## Mn2FeIn3 in P4/mmm
BEEF-vdW results
magnetic moment per atom: 0.37 Bohr magnetons per atom

## rhombohedral iron bromide FeBr<sub>3</sub> in R-3
DFT-LDA results
remark: not the ground state; doubtful: the smearing may have much effect on the result
magnetic moment per atom: 1.16 Bohr magnetons per atom

## Fe5Ge in P-3m1
r2SCAN meta-GGA results
magnetic moment per atom: 2.04 Bohr magnetons per atom

## tetragonal Fe-Pd-Bi compound Fe<sub>2</sub>Pd<sub>9</sub>Bi in I4/mmm, external pressure of 2.5 GPa
r2SCAN meta-GGA results
remark: not the ground state
magnetic moment per atom: 0.76 Bohr magnetons per atom

## SrMnCl4 in P2/m, in the CaMnCl4 lattice
HSE06 hybrid DFT results
magnetic moment per atom: 0.83 Bohr magnetons per atom

## monoclinic Bi<sub>3</sub>CrS<sub>2</sub>Se<sub>6</sub> in C2/m
vdW-DF2 results
magnetic moment per atom: 0.15 Bohr magnetons per atom

## trigonal Ru-Ir-Co compound Ru<sub>4</sub>IrCo in P3m1, uniaxial [11-20] strain of -0.8%
DFT-LDA results
magnetic moment per atom: 0.18 Bohr magnetons per atom

## tetragonal Al<sub>2</sub>Co<sub>2</sub>IrMn<sub>2</sub>Pd in P4mm
DFT (PBEsol) results
magnetic moment per atom: 1.15 Bohr magnetons per atom

## orthorhombic CCrN<sub>2</sub>Ti<sub>2</sub> in Fmm2, external pressure of 8 GPa
r2SCAN+rVV10 results
magnetic moment per atom: 0.00 Bohr magnetons per atom

## hexagonal vanadium chromium boride V<sub>2</sub>CrB<sub>6</sub> in P6/mmm
TM results
magnetic moment per atom: 0.11 Bohr magnetons per atom

## Mg2LaSmCu4 in P-6m2, +1% uniaxial strain along [0001], other dimensions held
DFT (PBEsol) results
magnetic moment per atom: 0.76 Bohr magnetons per atom

## tetragonal La-Mn-Ti-Sn compound LaMnTiSn<sub>2</sub> in I-4m2
r2SCAN meta-GGA results
remark: doubtful
magnetic moment per atom: 0.43 Bohr magnetons per atom